Simulation summary

- thermal Rh ALD on Rh(111) (RhCl3/purge/AlH3(N(CH3)3)/purge), doses: 10 Pa for 2 s then 100 Pa for 10 s, with 5 s purges: a mean-field microkinetic model on RPBE//rev-vdW-DF2 (worse than guessing on published processes) (remark: this model missed its lab check; some by-products' volatility is assumed; saturation is unsure, as dense layers rebuild the surface; unlimited, CVD-like growth from an endless supply of gas, off the film's composition, with solid C favoured; the co-reactant alone keeps depositing its own metal) net Rh loading per cycle at T = 300 °C 48 atoms/nm²
- thermally driven atomic layer deposition of RhSi on RhSi(011) (MnP prototype, b < a < c, Si termination) with the [Rh(η5-C5H5)(C2H4)2] half-cycle followed by the Si3H8 half-cycle, doses: 10 Pa for 2 s then 100 Pa for 10 s, with 5 s purges: a mean-field microkinetic model on RPBE//rev-vdW-DF2 (worse than guessing on published processes) (remark: this model missed its lab check; the model has no sink for the precursor's carbon, so any that stays limits growth; no growth of RhSi; that may be false, as this functional puts deposition too far uphill) net Rh loading per cycle at T = 300 °C 0.00 atoms/nm², net Si loading per cycle at T = 300 °C 0.00 atoms/nm²